Relaxed structures from a DFT study of a Ga vacancy near the interface of SiO2 on the polar faces of GaN

They can include metastable forms and reference structures, such as a clean host or a free molecule. Learned potentials proposed many of the starting structures, and made any amorphous part.

A periodic cell (Ga78H6N75O73Si33, charge +2, net moment 1 μB), relaxed in HSE06:
265
Lattice="11.4786 0 0 -0.4415 11.4701 0 0.483 -0.349 25.1699" pbc="T T T"
N 2.294 8.895 0.314
N 8.48 7.286 0.479
Ga 4.112 9.485 0.606
N 9.393 4.246 0.703
N 0.137 6.54 0.709
N 5.452 8.074 0.677
N 6.23 4.991 0.827
N 3.295 5.833 0.774
N 10.738 9.622 0.844
N 7.731 10.487 0.782
N 1.933 0.498 0.85
N 10.355 1.262 0.895
N 7.181 1.979 0.901
N 1.055 3.531 0.861
N 4.125 2.743 0.973
Ga 1.896 7.113 1.234
Ga 8.03 5.51 1.268
Ga 10.271 7.793 1.266
Ga 1.067 10.132 1.301
Ga 8.993 2.487 1.423
Ga 2.807 4.065 1.44
Ga 11.146 4.79 1.357
Ga 7.243 8.656 1.361
Ga 6.789 0.174 1.473
Ga 3.685 0.952 1.513
Ga 0.6 1.759 1.501
Ga 5.034 6.373 1.502
N 4.534 11.027 1.472
Ga 9.482 10.965 1.492
Ga 5.884 3.265 1.567
N 1.93 7.083 3.23
N 10.324 7.81 3.243
N 7.384 8.651 3.204
N 11.18 4.757 3.312
N 8.089 5.557 3.256
N 1.119 10.109 3.272
N 6.889 0.249 3.411
N 0.618 1.723 3.418
N 8.994 2.511 3.374
N 2.8 4.062 3.374
N 9.485 10.925 3.406
N 3.646 1.039 3.457
N 5.882 3.309 3.476
N 5.012 6.523 3.606
Ga 0.112 6.533 3.916
Ga 8.516 7.344 3.899
Ga 10.74 9.581 3.938
Ga 4.661 11.372 3.895
Ga 1.912 0.43 4.028
Ga 10.315 1.232 4.03
Ga 1.024 3.512 4.007
Ga 9.404 4.301 3.967
Ga 3.19 5.818 4.023
Ga 7.689 10.329 3.965
Ga 7.259 2.029 4.052
Ga 4.103 2.809 4.083
Ga 6.384 5.105 4.063
Ga 2.138 8.742 4.067
N 4.919 7.803 4.281
N 5.3 7.877 5.65
N 4.552 11.059 5.824
N 0.995 3.458 5.931
N 9.381 4.25 5.914
N 3.193 5.734 5.939
N 0.132 6.523 5.879
N 8.518 7.262 5.871
N 2.322 8.816 5.928
N 10.754 9.562 5.886
N 7.636 10.306 5.913
N 1.884 0.379 5.952
N 10.285 1.169 5.971
N 7.184 1.927 5.967
N 4.088 2.706 6.005
N 6.328 4.983 5.979
Ga 6.771 0.12 6.544
Ga 10.269 7.794 6.537
Ga 7.202 8.517 6.47
Ga 4.114 9.289 6.497
Ga 9.414 10.82 6.547
Ga 3.653 0.883 6.551
Ga 0.583 1.677 6.596
Ga 8.952 2.461 6.563
Ga 5.876 3.205 6.609
Ga 2.726 3.968 6.612
Ga 11.149 4.728 6.551
Ga 8.077 5.509 6.62
Ga 4.958 6.172 6.61
Ga 1.888 7.006 6.568
Ga 0.987 10.099 6.624
N 7.161 8.524 8.448
N 6.754 0.121 8.491
N 3.644 0.875 8.491
N 0.601 1.656 8.538
N 8.921 2.442 8.477
N 5.841 3.213 8.533
N 2.704 3.988 8.53
N 11.136 4.701 8.484
N 4.975 6.249 8.538
N 1.915 7.027 8.464
N 10.253 7.787 8.482
N 4.133 9.286 8.463
N 9.428 10.792 8.486
N 8.031 5.493 8.567
N 1.009 10.077 8.567
Ga 10.261 1.153 9.029
Ga 0.137 6.506 9.026
Ga 7.163 1.925 9.139
Ga 4.045 2.703 9.078
Ga 2.34 8.783 9.138
Ga 7.657 10.311 9.131
Ga 4.544 11.103 9.106
Ga 1.906 0.385 9.245
Ga 0.96 3.443 9.225
Ga 9.369 4.206 9.153
Ga 3.201 5.749 9.209
Ga 8.495 7.274 9.185
Ga 5.449 8.007 9.195
Ga 10.735 9.525 9.223
Ga 6.264 4.967 9.266
N 10.222 1.163 10.897
N 0.207 6.502 10.882
N 3.974 2.735 10.952
N 7.115 1.93 11.076
N 9.345 4.188 11.082
N 3.215 5.745 11.116
N 2.377 8.785 11.076
N 7.726 10.339 11.079
N 4.524 11.125 11.078
N 0.88 3.408 11.232
N 8.493 7.257 11.158
N 5.472 8.032 11.203
N 10.777 9.465 11.243
N 1.922 0.389 11.285
N 6.204 4.937 11.261
Ga 4.125 9.324 11.483
Ga 11.09 4.827 11.632
Ga 6.791 0.131 11.683
Ga 3.744 1.025 11.743
Ga 0.418 1.546 11.722
Ga 8.909 2.394 11.67
Ga 5.709 3.094 11.727
Ga 10.33 7.575 11.681
Ga 9.521 10.885 11.673
Ga 2.705 3.974 11.805
Ga 8.008 5.436 11.777
Ga 1.884 6.986 11.788
Ga 7.256 8.602 11.876
Ga 1.085 10.012 11.909
Ga 4.9 6.248 11.973
O 10.601 6.036 13.066
O 10.935 0.306 13.179
O 4.864 2.024 13.198
H 2.728 3.916 13.331
H 1.663 6.932 13.3
O 8.917 1.962 13.425
O 6.168 11.263 13.415
O 8.164 5.303 13.563
O 1.463 9.721 13.643
O 7.38 8.923 13.664
O 4.758 6.377 13.79
Si 9.799 0.902 14.25
Si 9.582 5.559 14.258
Si 7.041 10.336 14.391
O 8.465 11.099 14.731
Si 4.927 2.399 14.805
O 6.025 3.607 14.886
Si 2.358 9.462 14.939
O 3.528 10.597 14.94
O 10.117 4.221 14.961
O 3.113 8.036 14.954
Si 3.9 6.639 15.135
O 3.472 2.872 15.318
O 2.802 5.441 15.337
O 9.599 6.792 15.303
O 10.558 1.652 15.46
O 5.399 1.169 15.723
O 0.95 3.475 15.698
O 6.072 10.225 15.703
Si 10.862 3.174 15.937
Si 2.466 3.979 15.937
Si 4.702 11.057 15.96
O 7.35 5.784 16.052
Si 6.745 4.264 16.183
O 1.49 9.583 16.28
O 4.767 6.741 16.544
Si 8.484 6.897 16.454
O 7.861 3.238 16.727
O 8.133 8.472 16.661
O 10.444 9.826 16.812
O 5.594 4.398 17.319
O 10.312 3.306 17.474
O 2.614 4.04 17.525
Si 0.437 9.576 17.467
Si 8.975 9.61 17.458
O 4.165 10.819 17.471
O 8.076 10.938 17.673
Si 5.239 5.89 17.86
O 9.077 6.438 17.887
Si 8.79 3.156 18.058
O 0.499 8.154 18.264
O 0.812 10.793 18.491
O 6.564 6.38 18.71
O 8.546 1.771 18.849
Si 2.714 4.824 18.911
O 4.026 5.779 18.918
Si 4.82 -0.182 19
Si 7.958 0.279 18.965
O 9.348 9.172 18.982
O 6.371 0.237 19.11
O 8.333 4.317 19.106
Si 8.098 5.921 19.07
O 1.417 5.763 19.159
O 3.956 1.145 19.351
Si 0.95 7.26 19.534
Si 1.106 -0.146 20.013
O 2.86 3.64 19.99
O 3.975 10.016 19.972
O 2.226 7.991 20.214
O 1.573 1.38 20.272
Si 3.047 2.083 20.32
Si 9.381 10.079 20.319
O 8.038 10.991 20.334
O 8.561 6.582 20.47
O 10.605 11.116 20.454
O 11.195 7.117 20.597
Si 2.785 9.35 20.86
O 1.588 10.42 20.985
Si 9.748 7.348 21.253
O 9.434 8.933 21.442
O 3.785 2.161 21.772
O 5.467 0.214 21.892
O 3.204 8.976 22.412
Si 4.847 1.456 22.739
O 9.68 6.801 22.81
Ga 6.036 10.598 22.774
O 1.069 7.668 23.432
O 6.033 2.221 23.53
O 11.057 4.637 23.536
O 7.908 -0.239 23.555
O 9.849 2.258 23.632
O 4.938 4.477 23.563
O 7.032 6.673 23.558
O 8.343 4.393 23.677
O 2.372 5.122 23.653
Si 2.202 8.744 23.69
O 1.27 1.272 23.769
O 4.371 6.941 23.753
O 8.285 8.726 23.785
O 5.55 9.158 23.765
O 10.008 10.71 23.847
O 3.914 0.706 23.903
Ga 0.763 5.932 23.914
Si 8.582 7.145 23.928
O 1.552 10.226 23.853
Ga 6.602 3.982 23.988
Ga 10.981 0.96 24.095
Si 9.806 3.798 24.055
Si 3.836 5.44 24.134
Si 5.808 7.576 24.094
Si 8.535 10.242 24.223
Si 2.398 0.264 24.257
H 7.61 1.6 25.049
H 1.555 3.118 25.01
H 11.174 9.401 24.999
H 4.704 2.358 25.129

A periodic cell (Ga78H6N75O73Si33, charge +1), relaxed in HSE06:
265
Lattice="11.4786 0 0 -0.4415 11.4701 0 0.483 -0.349 25.1699" pbc="T T T"
N 2.281 8.864 0.398
N 8.459 7.209 0.488
N 4.599 11.155 0.564
N 9.379 4.197 0.7
N 6.25 4.893 0.729
N 3.214 5.751 0.693
N 0.116 6.493 0.707
N 5.403 8.033 0.681
N 1.891 0.472 0.84
N 1.009 3.482 0.846
N 10.7 9.575 0.824
N 7.717 10.38 0.826
N 10.312 1.202 0.901
N 7.196 1.942 0.896
N 4.108 2.743 0.958
Ga 4.048 9.389 1.099
Ga 8.013 5.444 1.25
Ga 1.875 7.078 1.238
Ga 10.252 7.745 1.241
Ga 7.199 8.566 1.243
Ga 3.717 0.904 1.332
Ga 11.122 4.752 1.35
Ga 4.995 6.222 1.304
Ga 1.019 10.104 1.3
Ga 6.754 0.13 1.367
Ga 8.978 2.444 1.428
Ga 2.76 4.014 1.422
Ga 0.563 1.715 1.486
Ga 5.877 3.202 1.514
Ga 9.449 10.906 1.482
N 3.886 9.517 3.077
N 4.933 6.041 3.233
N 1.894 7.053 3.236
N 10.257 7.779 3.238
N 7.425 8.601 3.182
N 6.75 0.129 3.335
N 3.674 0.907 3.321
N 11.147 4.729 3.312
N 8.064 5.495 3.253
N 1.005 10.082 3.269
N 0.583 1.683 3.409
N 8.952 2.442 3.384
N 5.869 3.193 3.432
N 2.759 3.984 3.36
N 9.416 10.858 3.41
Ga 0.118 6.52 3.901
Ga 2.299 8.806 3.937
Ga 10.73 9.548 3.943
Ga 1.908 0.385 3.958
Ga 10.293 1.181 4.02
Ga 7.197 1.908 4.007
Ga 4.081 2.695 3.999
Ga 0.992 3.475 3.992
Ga 9.384 4.236 3.962
Ga 6.359 4.975 4.004
Ga 3.166 5.774 3.968
Ga 8.54 7.223 3.959
Ga 7.636 10.364 3.989
Ga 4.557 11.125 3.968
N 1.895 0.379 5.911
N 7.176 1.907 5.94
N 4.077 2.695 5.946
N 0.995 3.46 5.921
N 9.371 4.244 5.911
N 6.312 4.992 5.934
N 3.223 5.76 5.898
N 0.133 6.519 5.872
N 8.514 7.268 5.904
N 2.346 8.825 5.885
N 10.744 9.554 5.894
N 7.636 10.323 5.928
N 4.546 11.09 5.916
N 10.287 1.163 5.963
N 5.433 8.035 6.206
Ga 8.941 2.45 6.54
Ga 11.148 4.728 6.534
Ga 1.905 7.036 6.519
Ga 10.285 7.788 6.544
Ga 6.756 0.126 6.582
Ga 3.645 0.898 6.557
Ga 0.595 1.671 6.567
Ga 5.86 3.2 6.563
Ga 2.741 3.983 6.562
Ga 8.06 5.501 6.612
Ga 4.969 6.201 6.609
Ga 7.254 8.558 6.606
Ga 4.07 9.347 6.595
Ga 1.007 10.085 6.577
Ga 9.423 10.824 6.551
N 1.929 7.04 8.437
N 6.765 0.13 8.527
N 3.644 0.895 8.502
N 0.609 1.661 8.518
N 8.922 2.447 8.462
N 5.846 3.22 8.502
N 2.716 4.003 8.496
N 11.142 4.708 8.472
N 10.265 7.791 8.491
N 1.015 10.086 8.547
N 9.436 10.804 8.493
N 8.033 5.502 8.563
N 4.986 6.251 8.559
N 7.212 8.553 8.558
N 4.121 9.315 8.56
Ga 10.271 1.167 9.017
Ga 0.158 6.511 9.009
Ga 7.167 1.941 9.137
Ga 4.05 2.722 9.068
Ga 9.376 4.211 9.136
Ga 4.546 11.134 9.14
Ga 1.908 0.391 9.233
Ga 0.973 3.45 9.193
Ga 3.205 5.761 9.195
Ga 8.522 7.272 9.219
Ga 5.463 8.018 9.213
Ga 2.326 8.789 9.156
Ga 10.748 9.537 9.216
Ga 7.68 10.343 9.184
Ga 6.27 4.968 9.262
N 10.234 1.177 10.888
N 3.988 2.753 10.946
N 0.222 6.515 10.869
N 7.125 1.951 11.078
N 9.357 4.2 11.067
N 3.222 5.758 11.11
N 2.374 8.795 11.094
N 7.744 10.366 11.121
N 4.534 11.147 11.112
N 0.894 3.422 11.207
N 8.511 7.264 11.184
N 5.484 8.047 11.222
N 10.791 9.48 11.248
N 1.931 0.402 11.279
N 6.217 4.948 11.261
Ga 4.128 9.336 11.481
Ga 11.103 4.837 11.61
Ga 6.801 0.157 11.706
Ga 3.748 1.046 11.745
Ga 0.432 1.565 11.708
Ga 8.924 2.409 11.663
Ga 5.718 3.111 11.732
Ga 10.351 7.587 11.683
Ga 9.542 10.905 11.683
Ga 2.713 3.988 11.793
Ga 8.021 5.442 11.779
Ga 1.891 6.995 11.79
Ga 7.27 8.616 11.89
Ga 1.095 10.032 11.923
Ga 4.911 6.262 11.966
O 10.622 6.043 13.053
O 10.968 0.338 13.173
O 4.878 2.047 13.202
H 2.721 3.911 13.32
H 1.662 6.937 13.301
O 6.644 -0.164 13.441
O 8.947 1.986 13.42
O 8.189 5.293 13.562
O 7.397 8.943 13.677
O 1.483 9.771 13.66
O 4.784 6.389 13.783
Si 9.83 0.929 14.247
Si 9.605 5.574 14.25
Si 7.075 10.361 14.4
O 8.507 11.116 14.721
Si 4.953 2.421 14.811
O 6.053 3.629 14.877
O 3.136 8.062 14.922
O 10.152 4.247 14.96
Si 2.383 9.49 14.951
O 3.558 10.619 14.962
Si 3.918 6.663 15.12
O 3.501 2.905 15.321
O 2.811 5.47 15.301
O 9.616 6.821 15.277
O 10.583 1.677 15.46
O 5.42 1.192 15.732
O 0.979 3.489 15.684
O 6.113 10.248 15.709
Si 10.892 3.199 15.936
Si 2.487 4.014 15.923
O 7.364 5.832 16.029
Si 4.742 11.074 15.976
Si 6.772 4.306 16.167
O 1.521 9.585 16.298
Si 8.511 6.934 16.439
O 4.774 6.766 16.531
O 7.901 3.292 16.704
O 8.181 8.509 16.663
O 10.485 9.863 16.844
O 5.62 4.433 17.301
O 10.344 3.34 17.469
O 2.627 4.114 17.504
Si 0.477 9.593 17.498
Si 9.013 9.642 17.487
O 4.241 10.805 17.487
O 8.101 10.962 17.682
Si 5.263 5.923 17.85
O 9.107 6.454 17.862
Si 8.816 3.194 18.046
O 0.523 8.166 18.284
O 0.879 10.796 18.523
O 6.594 6.417 18.681
O 8.568 1.811 18.82
Si 2.741 4.862 18.909
O 4.058 5.811 18.914
Si 4.877 -0.182 19.018
Si 8.004 0.311 18.988
O 9.381 9.198 19.007
O 8.353 4.351 19.092
Si 8.126 5.956 19.053
O 6.417 0.269 19.152
O 1.451 5.797 19.188
O 3.987 1.149 19.283
Si 0.985 7.296 19.57
O 2.888 3.65 19.945
O 4.024 10.04 19.997
Si 1.181 -0.142 20.051
O 2.261 8.037 20.225
O 1.637 1.394 20.277
Si 3.113 2.096 20.273
O 8.146 11.078 20.334
O 8.59 6.616 20.445
Si 9.427 10.105 20.353
O 10.689 11.098 20.495
O 11.225 7.14 20.627
Si 2.86 9.369 20.914
O 1.674 10.456 21.033
Si 9.764 7.367 21.266
O 9.463 8.947 21.467
O 3.939 2.204 21.66
O 5.353 0.065 22.307
O 3.226 8.93 22.448
Si 4.819 1.492 22.784
O 9.66 6.758 22.796
O 5.719 8.983 23.425
O 4.929 4.49 23.492
O 11.061 4.596 23.545
O 2.329 5.064 23.539
O 1.095 7.66 23.499
O 6.03 2.248 23.565
O 9.773 2.236 23.625
O 8.368 4.431 23.638
O 6.975 6.574 23.641
O 1.122 1.21 23.748
Si 2.26 8.715 23.746
Ga 5.623 10.738 23.738
O 7.811 -0.236 23.779
O 4.285 6.92 23.791
O 8.313 8.635 23.841
O 9.926 10.652 23.83
O 3.701 1.034 23.938
Ga 6.607 4.002 23.937
Ga 0.76 5.907 23.903
Si 8.536 7.045 23.912
O 1.627 10.216 23.859
Si 9.793 3.775 24.042
Ga 10.856 0.9 24.087
Si 3.778 5.394 24.062
Si 5.74 7.568 24.058
Si 2.312 0.289 24.247
Si 8.456 10.176 24.225
H 7.655 1.562 25.041
H 1.499 3.073 24.994
H 11.125 9.348 24.979
H 4.675 2.411 25.113

A periodic cell (Ga78H6N75O73Si33, charge +1), relaxed in HSE06:
265
Lattice="11.4786 0 0 -0.4415 11.4701 0 0.483 -0.349 25.1699" pbc="T T T"
N 2.265 8.842 0.318
N 8.463 7.222 0.477
Ga 4.105 9.375 0.512
N 4.611 11.191 0.604
N 9.373 4.194 0.696
N 3.215 5.722 0.72
N 0.119 6.491 0.704
N 1.897 0.451 0.835
N 0.998 3.46 0.846
N 6.232 4.873 0.751
N 5.403 7.903 0.751
N 10.711 9.566 0.838
N 7.707 10.363 0.81
N 10.309 1.184 0.906
N 7.205 1.92 0.901
N 4.104 2.717 0.965
Ga 8 5.449 1.244
Ga 1.886 7.059 1.222
Ga 11.118 4.745 1.348
Ga 10.25 7.738 1.269
Ga 1.034 10.086 1.291
Ga 6.777 0.115 1.41
Ga 3.709 0.89 1.366
Ga 8.986 2.442 1.436
Ga 2.746 3.982 1.43
Ga 7.201 8.544 1.367
Ga 0.557 1.695 1.498
Ga 5.88 3.173 1.525
Ga 4.965 6.127 1.523
Ga 9.439 10.889 1.502
N 8.02 5.521 3.236
N 1.97 7.048 3.218
N 10.288 7.764 3.25
N 7.322 8.597 3.23
N 3.681 0.885 3.341
N 11.144 4.726 3.305
N 1.051 10.072 3.262
N 6.779 0.144 3.357
N 0.602 1.679 3.415
N 8.972 2.462 3.382
N 5.865 3.183 3.434
N 2.76 3.979 3.357
N 9.431 10.88 3.417
N 4.346 9.253 3.481
N 4.988 8.35 3.671
Ga 3.333 5.759 3.9
Ga 0.122 6.498 3.908
Ga 8.472 7.295 3.942
Ga 10.702 9.546 3.947
Ga 1.91 0.384 3.996
Ga 10.302 1.187 4.036
Ga 7.236 1.943 4.027
Ga 4.074 2.714 4.013
Ga 0.995 3.482 4.003
Ga 9.36 4.271 3.962
Ga 6.276 5.017 3.95
Ga 7.648 10.287 3.995
Ga 2.091 8.731 4.067
Ga 4.637 11.357 4.114
N 3.264 5.776 5.846
N 1.901 0.389 5.931
N 7.182 1.931 5.949
N 4.08 2.7 5.949
N 1.005 3.476 5.924
N 9.373 4.264 5.903
N 6.294 5.023 5.888
N 0.154 6.533 5.867
N 8.52 7.291 5.899
N 2.35 8.844 5.925
N 10.761 9.569 5.893
N 7.648 10.341 5.939
N 10.296 1.18 5.972
N 4.554 11.122 5.98
N 5.429 8.068 6.053
Ga 8.951 2.473 6.548
Ga 11.152 4.743 6.535
Ga 1.934 7.018 6.523
Ga 10.276 7.798 6.539
Ga 6.796 0.142 6.615
Ga 3.639 0.92 6.606
Ga 0.597 1.691 6.582
Ga 5.863 3.239 6.558
Ga 2.762 4.016 6.551
Ga 8.05 5.534 6.582
Ga 5.006 6.32 6.585
Ga 7.171 8.55 6.572
Ga 4.153 9.301 6.618
Ga 1.005 10.104 6.62
Ga 9.421 10.83 6.558
N 1.943 7.048 8.435
N 6.775 0.15 8.548
N 3.645 0.919 8.531
N 0.616 1.678 8.527
N 8.93 2.464 8.466
N 5.852 3.239 8.496
N 2.724 4.024 8.486
N 11.147 4.725 8.469
N 8.034 5.517 8.543
N 10.278 7.805 8.487
N 9.447 10.821 8.499
N 4.992 6.263 8.558
N 7.223 8.572 8.558
N 4.119 9.343 8.587
N 1.019 10.103 8.57
Ga 10.276 1.183 9.024
Ga 0.167 6.528 9.007
Ga 7.173 1.964 9.142
Ga 4.058 2.75 9.073
Ga 9.376 4.235 9.13
Ga 0.982 3.471 9.191
Ga 3.228 5.777 9.197
Ga 8.52 7.292 9.202
Ga 5.474 8.034 9.191
Ga 2.338 8.802 9.163
Ga 10.748 9.548 9.223
Ga 7.689 10.344 9.186
Ga 4.552 11.15 9.153
Ga 1.91 0.409 9.256
Ga 6.271 4.994 9.253
N 10.24 1.194 10.895
N 0.227 6.53 10.869
N 3.993 2.773 10.951
N 7.13 1.97 11.083
N 9.361 4.216 11.063
N 3.227 5.772 11.114
N 2.376 8.806 11.102
N 7.751 10.383 11.126
N 4.54 11.164 11.123
N 0.9 3.439 11.205
N 8.518 7.275 11.178
N 5.491 8.059 11.222
N 1.936 0.418 11.294
N 6.224 4.964 11.26
N 10.794 9.494 11.252
Ga 4.137 9.347 11.468
Ga 11.107 4.853 11.606
Ga 6.808 0.173 11.707
Ga 3.757 1.063 11.749
Ga 0.437 1.583 11.712
Ga 8.929 2.427 11.665
Ga 5.725 3.132 11.73
Ga 10.353 7.601 11.677
Ga 9.545 10.919 11.685
Ga 2.717 4.007 11.797
Ga 8.026 5.459 11.776
Ga 1.896 7.007 11.795
Ga 7.275 8.627 11.881
Ga 1.099 10.041 11.927
Ga 4.919 6.281 11.963
O 10.629 6.048 13.057
O 10.974 0.35 13.179
O 4.88 2.055 13.202
H 2.714 3.92 13.324
H 1.663 6.937 13.305
O 6.657 -0.141 13.445
O 8.956 2.001 13.424
O 8.193 5.302 13.562
O 7.406 8.955 13.67
O 1.471 9.765 13.666
O 4.784 6.39 13.786
Si 9.834 0.939 14.249
Si 9.609 5.579 14.249
Si 7.084 10.371 14.392
O 8.514 11.126 14.728
Si 4.953 2.42 14.809
O 6.051 3.629 14.885
O 3.137 8.062 14.936
Si 2.383 9.488 14.947
O 3.56 10.617 14.95
O 10.148 4.254 14.971
Si 3.921 6.664 15.123
O 3.499 2.9 15.319
O 2.816 5.471 15.314
O 9.616 6.822 15.284
O 10.583 1.683 15.468
O 5.417 1.19 15.732
O 0.977 3.496 15.691
O 6.119 10.248 15.701
Si 10.89 3.204 15.941
Si 2.489 4.011 15.921
O 7.364 5.827 16.039
Si 4.746 11.07 15.959
Si 6.772 4.302 16.173
O 1.525 9.592 16.298
Si 8.51 6.931 16.443
O 4.778 6.764 16.538
O 7.899 3.287 16.712
O 8.173 8.505 16.668
O 10.477 9.861 16.831
O 5.622 4.429 17.311
O 10.344 3.341 17.478
O 2.638 4.092 17.505
Si 0.467 9.584 17.483
Si 9.007 9.641 17.479
O 4.246 10.789 17.472
O 8.095 10.961 17.681
Si 5.262 5.919 17.854
O 9.102 6.456 17.872
Si 8.816 3.193 18.051
O 0.505 8.149 18.257
O 0.864 10.779 18.522
O 6.589 6.413 18.697
O 8.564 1.808 18.828
Si 2.74 4.851 18.902
O 4.053 5.804 18.917
Si 4.874 -0.192 18.996
Si 7.998 0.309 18.985
O 9.384 9.202 19
O 8.352 4.348 19.1
Si 8.122 5.953 19.06
O 6.41 0.265 19.154
O 1.442 5.78 19.172
O 3.976 1.136 19.256
Si 0.972 7.28 19.54
O 2.886 3.643 19.947
Si 1.172 -0.151 20.043
O 4.021 10.03 19.983
Si 3.109 2.083 20.249
O 2.252 8.028 20.182
O 1.635 1.382 20.27
Si 9.424 10.105 20.346
O 8.136 11.069 20.332
O 8.587 6.611 20.457
O 10.682 11.102 20.5
O 11.222 7.133 20.61
Si 2.848 9.352 20.88
O 1.668 10.441 21.021
Si 9.768 7.365 21.262
O 9.468 8.946 21.46
O 3.949 2.173 21.632
O 5.317 0.004 22.296
O 3.202 8.883 22.418
Si 4.806 1.456 22.762
O 9.678 6.779 22.806
O 6.056 2.152 23.543
O 11.036 4.583 23.534
O 1.032 7.645 23.454
O 9.776 2.206 23.633
O 4.885 4.341 23.55
O 8.337 4.362 23.638
O 2.318 5.056 23.575
O 7.017 6.554 23.586
O 7.856 -0.257 23.703
O 4.353 6.807 23.746
Si 2.187 8.707 23.681
Ga 5.679 10.819 23.733
O 1.116 1.208 23.754
O 8.214 8.643 23.78
O 1.603 10.218 23.823
O 9.947 10.61 23.848
O 3.694 1.018 23.924
Ga 0.735 5.891 23.904
Si 8.558 7.076 23.92
O 5.483 8.983 23.86
Si 9.779 3.748 24.043
Ga 6.593 3.922 23.961
Ga 10.856 0.872 24.102
Si 3.782 5.322 24.094
Si 5.781 7.426 24.138
Si 2.304 0.282 24.243
Si 8.469 10.153 24.231
H 7.673 1.541 25.047
H 1.488 3.049 24.994
H 11.124 9.344 24.995
H 4.651 2.374 25.12
